We ran r2SCAN on F-43m ZnTe with [I_Te] = 1.1×10²¹ cm⁻³ (6.25% of Te sites) (ordered doping with neutral centers, lattice parameters constrained to undoped r2SCAN+rVV10 values, excluding spin-orbit coupling) (remark: not checked against measurements; the sampled k-points may miss some valleys) and found that its Fermi level above the conduction band edge (undoped host with as many electrons in jellium) is 0.689 eV.
We ran HSE06 on r²SCAN geometries on Fd-3m diamond doped to a level of 2.8×10²¹/cm³ by replacing 1.56% of its C with Bi (periodically doped with neutral impurities, r2SCAN cell parameters from before doping, excluding SOC) (remark: not checked against measurements) and found that its Fermi level above the conduction band edge (undoped host with as many electrons in jellium) is 0.442 eV.